Computed values

LDA+SOC predicts that FrCdICl2 (P4/mmm) (remark: doubtful: the cell and its end members may not have kept one structure) has an E<sub>mix</sub> (ref. FrCdCl<sub>3</sub> and FrCdI<sub>3</sub>, both Pm-3m) of 42.27 meV atom⁻¹.